{"compound": "Ge5Si3", "space_group": "P3m1", "system": "+2.4% biaxial strain in the (0001) plane", "method": "r²SCAN", "calculated lowest direct bandgap [eV]": 0.275}
{"compound": "lanthanum yttriate", "space_group": "P3m1", "system": "+4.5% biaxial strain in the (10-10) plane", "method": "HSE06@PBE", "calculated lowest direct bandgap [eV]": 5.991}
{"compound": "aluminum orthotantalate", "space_group": "Cmc21", "system": "+1.5% biaxial strain in the (001) plane", "method": "HSEsol", "calculated lowest direct bandgap [eV]": 4.452}
{"compound": "Mg5Se4Te", "space_group": "I-4m2", "method": "HSE06", "calculated lowest direct bandgap [eV]": 2.961}
{"compound": "Sn3BiSb5Te12", "system": "two-dimensional crystal", "method": "PBE0@PBE", "calculated lowest direct bandgap [eV]": 1.574}
{"compound": "In2GaAlP4", "space_group": "R3m", "system": "+2.4% uniaxial strain along [11-20], other dimensions held", "method": "vdW-DF2", "calculated lowest direct bandgap [eV]": 0.610}
{"compound": "HfSnC2O8", "space_group": "I-4m2", "system": "at 1.5 GPa", "method": "r²SCAN", "calculated lowest direct bandgap [eV]": 4.001}
{"compound": "In5GaTe2Se4", "space_group": "P3m1", "system": "+2.4% biaxial strain in the (0001) plane", "method": "PBE+D3(BJ)", "calculated lowest direct bandgap [eV]": 0.200}